CdMoIr2 (P4/mmm, No. 123)
functional: LAK
density of states N(E) averaged over approximately EF ± 0.2 eV: 0.499 states/eV per atom
average band velocity magnitude at EF: 6.522 10⁵ m/s